First-principles data

* freestanding Hf0.5Zr0.5O2 membrane with (001) faces and 6 cation layers, derived from the polar oIII polymorph (Pca2_1), polar axis c, Hf and Zr in alternate planes, 1×2 cell, with 2 × (OH⁻ added on the positive face and H⁺ added on the negative face), doped with 1 Zn for Hf and 1 O vacancy per 53 Å² cell, dopants in the outermost cation layer at the polarization's positive face: PBEsol on r2SCAN+rVV10 geometries (remark: the same calculation in r2SCAN+rVV10 missed its lab check; the doped film is only metastable; the doped film is only metastable with the dopants in the middle; includes a rearrangement of a face with the dopants in the middle) segregation energy from the film center, negative if favorable -0.759 eV per Zn